formula  space group  functional  self-trapping energy for holes [eV]  depth of the in-gap state of the self-trapped hole [eV]
tetragonal CsRbK$_{2}$F$_{4}$  P4/mmm, no. 123  DFT (r2SCAN)  1.11  4.19
BaZn(CO3)2  R-3  DFT (r2SCAN)  1.12  2.53
cubic RbMgScF$_{6}$  F$\bar{4}$3m, no. 216  DFT (r2SCAN)  1.46  3.35
trigonal Ba$_{4}$O$_{3}$Cl$_{2}$  P$\bar{3}$m1, no. 164  DFT (r2SCAN)  0.51  1.58
trigonal phosphoryl nitride  P3$_{2}$, no. 145  DFT (r2SCAN)  0.57  1.58
LiSnP3O9  P-1  DFT (r2SCAN)  1.13  2.85
monoclinic Na$_{5}$(N$_{3}$)Cl$_{4}$  C2/m, no. 12  DFT (r2SCAN)  0.78  1.97
Ruddlesden–Popper Sr$_{3}$Ti$_{2}$O$_{7}$  -  DFT (r2SCAN)  0.46  1.47
dolomite-type CaSn(BO$_{3}$)$_{2}$  -  DFT (r2SCAN)  0.74  1.99
Rb2PtF6  P-3m1  DFT (r2SCAN)  0.92  2.01
tetragonal Cs$_{2}$CaMgCl$_{6}$  P4/mmm, no. 123  r²SCAN+rVV10  1.12  3.16
monoclinic lithium zinc orthosilicate  Pc, no. 7  DFT (r2SCAN)  0.53  1.84